Simulation summary

crystal  method  remark  ΔE_diss(0 K) [eV]
the gas-phase dissociation ZnH(OtBu) → Zn(OtBu) + H  B2GP-PLYP-D3(BJ)//ωB97X-D3(BJ)  not checked against measurements  3.36
La + NH2 dissociation channel of the isolated La(NH2) molecule  ωB97M-V//ωB97X-D3(BJ)  not checked against measurements; an atom's spin-orbit lowering may be too small  4.07
gas-phase dissociation GeEt2 → GeEt + C2H5  CCSD(T)//ωB97X-D3(BJ)  not checked against measurements  2.59
gas-phase dissociation GaMe2(OH) → GaMe(OH) + CH3  B2GP-PLYP-D3(BJ)//ωB97X-D3(BJ)  not checked against measurements  3.13